HfZrO4 (Pc), Ga on Hf's site next to a vacancy of O, polar orthorhombic phase, Hf and Zr in alternate (001) planes, charge +2, spin 1/2, on the O site with 2 Hf and 1 Zr at a mean 2.11 Å, about C1 symmetry, nucleus: Hf with 7 O at 2.01 to 2.41 Å, 2.41 Å from the atom with the most spin | DD-PBE0 on HSE06 geometries | Voronoi spin population of the atom -0.008 electrons
Si, Ga_Si-Co_i associate, charge 0, spin 1, about C3v symmetry, nucleus: Si with 4 Si at 2.35 to 2.36 Å, 4.55 Å from the atom with the most spin, mean of 3 alike | PBEsol on HSE06 geometries | Voronoi spin population of the atom 0.008 electrons
monoclinic ZrO2, Os_Zr center, charge -1, spin 1/2, about C1 symmetry, nucleus: Zr with 7 O at 2.04 to 2.29 Å, 3.34 Å from the atom with the most spin | r2SCAN on HSE06 geometries | Voronoi spin population of the atom 0.001 electrons
monoclinic Ga2O3, F_O-Zn_Ga associate, charge +1, spin 1/2, on the Ga site with 4 O at a mean 1.84 Å and the O site with 3 Ga at a mean 1.91 Å, about C1 symmetry, nucleus: F with 1 Zn at 2.02 Å and 2 Ga at 2.07 to 2.10 Å, part of the defect, 3.1 Å from the atom with the most spin | r2SCAN on HSE06 geometries | Voronoi spin population of the atom 0.000 electrons